Calculated properties

At the r2SCAN level, an ordered InSb0.125As0.875(100) slab (space group F-43m, No. 216) shows a specific surface energy of 0.70 J/m2.
At the r2SCAN level, a Pt3Fe13(111) slab (space group Amm2, No. 38) shows a specific surface energy of 2.26 J/m2.